With HSE06 on r²SCAN geometries, we obtain for interstitial B at the C core of the basal 90° Shockley partial in hexagonal silicon carbide (SiC) (space group P6_3mc, #186) (4H polytype, Burgers vector 1/3⟨1-100⟩, line along ⟨11-20⟩, glide plane (0001), core structure: glide set, with the double-period reconstruction, one defect per 12.3 Å of line) (remark: the same calculation in r2SCAN missed its lab check in Si; the core shifts or is rebuilt, so it depends on the defects' spacing) a defect–dislocation binding energy at midgap E_F, q = -1 at the core and q = +1 in the bulk, positive for attraction of 5.05 eV, a dislocation binding energy of the defect with charge +1, positive if attractive of 4.62 eV and a dislocation binding energy of the defect with charge -1, positive if attractive of 7.13 eV.